{"formula": "Al5As2Sb3", "sg": "R3m", "xc": "r²SCAN", "conduction-band effective mass [m_e]": 0.13}
{"formula": "La-Pd-Hg-Ga compound LaPdHgGa2", "sg": "F222", "xc": "GGA-PBEsol", "atomic volume [Å3/atom]": 20.4}
{"formula": "Pt-Rh-Cu compound PtRhCu2", "sg": "Cmmm", "xc": "optB86b-vdW", "remark": "doubtful: it includes the strain energy of another functional's geometry", "formation enthalpy [eV atom⁻¹]": 0.03}
{"formula": "InAl4N5", "sg": "I-4", "xc": "r²SCAN", "remark": "without LO-TO splitting", "highest Γ-point phonon frequency [1/cm]": 719}